[r²SCAN] LiMgSb (P4/nmm): average volume per atom = 24 Å³/atom
[r²SCAN, from the optical spectrum] PtSbS (P2₁3, #198), wavelength: 950, thickness: 200: Drude plasma energy ħω_p = 2.65 eV
[r²SCAN] Ti₂PtH₂ (I4/mmm, #139) (remark: the magnetic order is undecided): magnetic moment per atom = 0.1 μ_B/atom
[Boltzmann equation in r²SCAN+rVV10] Cs₅LaTe₈ (I4̄, #82), temperature: 300: average κL at 300 K (BTE, r2SCAN) = 0.23 W/(m·K)
[r²SCAN] BaTiO3 (Pnma): magnetic moment per atom = 0.0 μ_B/atom
[HSE06] Zn(IO₃)Cl (R3, #146): calculated smallest valence-to-conduction band separation at the same k-point = 5.58 eV
[PBE, from the Fermi surface] K₂VMo₅S₆ (Pm, #6): average Drude plasma frequency = 1.71 eV
[r²SCAN+rVV10] Cs2HgNiCl6 (I4/mmm): ΔHf = -1.5 eV/atom
[r²SCAN+rVV10] MgZnGe (P4/nmm, #129): ΔHf = -0.1 eV/atom
[r²SCAN] Na₂GeTeO₆ (P3̄1c, #163): magnetic moment per atom = 0.0 μ_B/atom
[a learned potential, which relaxed it where DFT didn't] Sr4In4N (P4/mmm): equilibrium volume predicted by a machine-learned interatomic potential = 28.13 Å³/atom, MLIP formation energy of the MLIP-relaxed structure = -0.450 eV/atom, MLIP E_hull (MLIP-relaxed structure) = 118 meV atom⁻¹
[PBE] Li₂Pd₂Sn (R3̄m, #166): average volume per atom = 16 Å³/atom
[r²SCAN+rVV10] Sc2Mo3Si3 (I4/m): magnetic moment per atom = 0.0 μ_B/atom
[r²SCAN] V4AlC3 MAX phase (P63/mmc): current spin polarization P (majority minus minority) = 0.0 %, smallest principal value of the plasma frequency tensor = 1.56 eV, largest plasma energy ħω_p along any direction = 2.88 eV, resistivity–MFP product = 21.8 10⁻¹⁶ Ω m², ρ0λ along the optimal transport axis = 17.3 10⁻¹⁶ Ω m², worst-axis ρλ product = 45.1 10⁻¹⁶ Ω m²
[r²SCAN+rVV10, for the best-conducting or the mean polarisation] Sr₂AcCu₃O₆ (C2/m, #12): ħω at interband Im ε = 1 (best-conducting or mean polarization) = 2.26 eV, lowest plasmon energy ħω_p (highest-conductivity or averaged polarization) = 1.94 eV
[HSE06] LiCrS₂ (I4₁/amd, #141): calculated energy gap = 1.1 eV
[PBE] Zr₃SnN (P6₃/mmc, #194): ΔHf = -0.9 eV/atom
[r²SCAN+rVV10] NbSi₂P₄H (P6₃/mmc, #194): ε(0) = 11
[r²SCAN] Sc₂RuIr (Fm3̄m, #225): volumetric mass density = 9.71 g/cm^3, energy relative to the most stable decomposition products = -11 meV atom⁻¹, cohesive energy per atom = 6.26 eV/atom, total DOS at the Fermi energy = 0.46 per eV per atom
[r²SCAN] CaRh₂O₄ (Pmmn, #59): magnetic moment per atom = 0.0 μ_B/atom
[r²SCAN+rVV10] CaPb3I8 (R-3m): volumetric mass density = 5.54 g/cm^3, energy relative to the most stable decomposition products = 1 meV atom⁻¹, cohesive energy per atom = 2.94 eV/atom
[r²SCAN] UO2Br2 (I4/mmm), temperature: 600, doping: 20: hole power factor ratio, most favourable axis to randomly oriented grains = 1.40
[r²SCAN+rVV10] NaMg₂GeN₂ (P2₁/m, #11): average volume per atom = 15 Å³/atom
[HSE06] LiLaO(OH)₂ (P2₁/m, #11) (remark: without LO-TO splitting): highest Γ-point phonon frequency = 3913 cm-1